{"formula": "V_O + N near the interface of a-SiO2 on a-InGaZnO4", "case": "2.2 Å into the a-InGaZnO4 from interface 2", "xc": "HISS", "remark": "one site in one model; a metastable level in HSE06; the glass itself may hold the carrier; includes a wider rearrangement of the stack; an unsure charge correction; the same calculation in HSE06 missed its lab check", "transition level above valence band of amorphous InGaZnO4 (+2/+1) [eV]": 2.57}